ordered Sn₀.₅Ge₀.₅Te (space group R-3m, rhombohedral), (0001)-plane biaxial strain: +0.8% | PBEsol | energy difference ΔE with respect to the unstrained lattice 0.875 meV per atom | mean biaxial stress (tension positive) 0.651 GPa
LaBiFe₂O₆ (space group R3, rhombohedral), (0001)-plane biaxial strain: +2% | SevenNet-0 (machine-learned potential) | energy difference ΔE with respect to the unstrained lattice 8.156 meV per atom | mean biaxial stress (tension positive) 5.142 GPa
CaCH₂O₃Cl (space group C2/m, monoclinic), (001)-plane biaxial strain: +2% | PBEsol | energy difference ΔE with respect to the unstrained lattice 3.523 meV per atom | mean biaxial stress (tension positive) 2.644 GPa
CoRh₂O₄ (space group Fd-3m, cubic), (001)-plane biaxial strain: +1% | MACE-MPA-0 (machine-learned potential) | energy difference ΔE with respect to the unstrained lattice 1.205 meV per atom | mean biaxial stress (tension positive) 1.736 GPa
β1-V₂H, (001)-plane biaxial strain: +1% | PET-OMAD-S (machine-learned potential) | energy difference ΔE with respect to the unstrained lattice 1.325 meV per atom | mean biaxial stress (tension positive) 2.249 GPa
ordered Ge₀.₂₅Si₀.₇₅O₂ (space group Immm, orthorhombic), (001)-plane biaxial strain: +1.5% | PBE | energy difference ΔE with respect to the unstrained lattice 8.538 meV per atom | mean biaxial stress (tension positive) 10.37 GPa
alpha-quartz SiO₂ (space group P3₁21, trigonal), -2% strain applied along the [0001] axis | SevenNet-l3i5 (machine-learned potential) | energy difference ΔE with respect to the unstrained lattice 1.442 meV per atom | longitudinal stress in uniaxial tension (+) or compression (−) -1.703 GPa
ordered Mg₀.₂Zn₀.₈O (space group I-4m2, tetragonal), -2.25% strain applied along the [001] axis | SevenNet-0 (machine-learned potential) | energy difference ΔE with respect to the unstrained lattice 0.919 meV per atom | longitudinal stress in uniaxial tension (+) or compression (−) -1.011 GPa
AuAg2Cu2In7 (space group P2), -3% biaxial strain in the (001) plane | r2SCAN (remark: doubtful) | energy difference ΔE with respect to the unstrained lattice 8.520 meV per atom
Al₂NP (space group P3m1, trigonal), (0001)-plane biaxial strain: +0.75% | SevenNet-l3i5 (machine-learned potential) | energy difference ΔE with respect to the unstrained lattice 1.010 meV per atom | mean biaxial stress (tension positive) 1.446 GPa
B1 ScN, -1.2% strain applied along the [110] axis | SCAN | energy difference ΔE with respect to the unstrained lattice 2.547 meV per atom | longitudinal stress in uniaxial tension (+) or compression (−) -5.658 GPa
Pt₂NiCu₃ (space group P-3m1, trigonal), (0001)-plane biaxial strain: -1% | MACE-MPA-0 (machine-learned potential) | energy difference ΔE with respect to the unstrained lattice 3.043 meV per atom | mean biaxial stress (tension positive) -3.753 GPa
Cu₃PS₂Se₂ (space group C2, monoclinic), strained +2.25% in shear between [100] and [010] | PET-OMat-S (machine-learned potential) | energy difference ΔE with respect to the unstrained lattice 1.267 meV per atom | shear stress 0.975 GPa
TaW3S8 (space group Cm), +1% biaxial strain in the (100) plane | LDA | energy difference ΔE with respect to the unstrained lattice 3.088 meV per atom | mean biaxial stress (tension positive) 2.978 GPa
TiS₂ (space group P-3m1, trigonal), +2.4% biaxial strain parallel to (0001), zero out-of-plane strain | r2SCAN+rVV10 | energy difference ΔE with respect to the unstrained lattice 11.43 meV per atom | mean biaxial stress (tension positive) 4.131 GPa
MgH₄ZnO₄ (space group P2/m, monoclinic), (100)-plane biaxial strain: -2.4% | MACE-MPA-0+D3(BJ) (machine-learned potential) | energy difference ΔE with respect to the unstrained lattice 6.055 meV per atom | mean biaxial stress (tension positive) -5.237 GPa